Simulation summary

Q: What does r2SCAN+rVV10 give for Ce-doped antipolar orthorhombic Pbca Hf$_{0.5}$Zr$_{0.5}$O$_{2}$ with 12.5% of the cation sites occupied by Ce (clamped to the polar phase's (001) plane at +2% biaxial strain, in its own lowest orientation, one quasi-random Hf14Zr14Ce4O64 cell)?
A: The effective coordination number of Ce is 6.8, the mean bond length of Ce is 2.282 Å, the effective coordination number of Hf is 6.8, the mean bond length of Hf is 2.154 Å, the effective coordination number of Zr is 6.8 and the mean bond length of Zr is 2.166 Å.